| formula | method | semilocal ionisation potential IP = E_vac − EV [eV] | electron affinity χ from a semilocal functional [eV] |
|---|---|---|---|
| weberite Ca2Sb2O7 (1 0 0) surface | r2SCAN meta-GGA | 6.23 | 3.50 |